DFT results

The (001) surface plane of IrNiScSi3 (I4/mmm, tetragonal) (treated as non-magnetic) was studied in DFT-r2SCAN, where its work function equals 4.61 eV.
O8S2ScTl (P-3m1, trigonal) was studied in r2SCAN+rVV10, where its computed band gap equals 4.76 eV.